We ran r2SCAN meta-GGA on tetragonal Na₃SbS₄ and found that its magnitude of C_Q(S) is 32.3 MHz and its highest nuclear quadrupole resonance frequency of sulfur is 16.2 MHz.